DFT results

r2SCAN+rVV10 gives CsPbI3 [R-3] a ρ of 4.80 g/cm3, a decomposition energy ΔE_d (compound minus competing phases) of 72 meV per atom and an atomization energy per atom of 2.77 eV per atom.

r2SCAN predicts that Mn2VO4 [C2/m] has a ρ of 4.82 g/cm3, a decomposition energy ΔE_d (compound minus competing phases) of 88 meV per atom, an atomization energy per atom of 5.40 eV per atom and an electronic DOS g(E_F) of 0.19 per eV per atom.

r2SCAN+rVV10 gives CaSb2O4 [P4/mmm] a ρ of 4.43 g/cm3, a decomposition energy ΔE_d (compound minus competing phases) of 95 meV per atom and an atomization energy per atom of 4.73 eV per atom.

r2SCAN predicts that Ca12Ni2Sn3 [I4/mmm] has a ρ of 3.08 g/cm3, a decomposition energy ΔE_d (compound minus competing phases) of 52 meV per atom, an atomization energy per atom of 2.97 eV per atom and an electronic DOS g(E_F) of 0.29 per eV per atom.

r2SCAN predicts that Gd2Pt3AuGe4 [P-4m2] has a ρ of 12.18 g/cm3, a decomposition energy ΔE_d (compound minus competing phases) of 10 meV per atom, an atomization energy per atom of 5.24 eV per atom and an electronic DOS g(E_F) of 0.45 per eV per atom.

r2SCAN gives KAl2F7 [P4/mmm] a ρ of 2.91 g/cm3, a decomposition energy ΔE_d (compound minus competing phases) of 58 meV per atom and an atomization energy per atom of 5.10 eV per atom.

r2SCAN+U gives Mo18O49 [P2/m] a ρ of 4.72 g/cm3, a decomposition energy ΔE_d (compound minus competing phases) of 31 meV per atom and an electronic DOS g(E_F) of 0.09 per eV per atom.

r2SCAN predicts that Lu3Ni2CuAl3 [P-62m] has a ρ of 8.41 g/cm3, an atomization energy per atom of 4.68 eV per atom and an electronic DOS g(E_F) of 0.59 per eV per atom.

r2SCAN gives SrPd3Ga2 [P6/mmm] a ρ of 8.19 g/cm3, an atomization energy per atom of 4.11 eV per atom and an electronic DOS g(E_F) of 0.19 per eV per atom.

PBE predicts that CuBS [R3m] has a ρ of 4.39 g/cm3, a decomposition energy ΔE_d (compound minus competing phases) of 347 meV per atom and an atomization energy per atom of 4.17 eV per atom.

PBE predicts that RbNbCl3 [P6_3/mmc] has a ρ of 3.44 g/cm3, a decomposition energy ΔE_d (compound minus competing phases) of 187 meV per atom and an atomization energy per atom of 3.81 eV per atom.

PBE gives RbVF3 [Pm-3m] a ρ of 4.26 g/cm3, a decomposition energy ΔE_d (compound minus competing phases) of 78 meV per atom and an atomization energy per atom of 4.55 eV per atom.